hybrid DFT (HSE06) run on CsClF6 (space group R-3, #148), (11-20) facet, t_film = 3.9 Å finished: ionization potential (IP) = 8.28 eV
WC run on MnFe3PtNi3 (space group P4mm, #99), (110) facet, t_film = 7.3 Å (remark: doubtful: it includes the strain energy of another functional's geometry) finished: surface energy σ = 2.59 J/m^2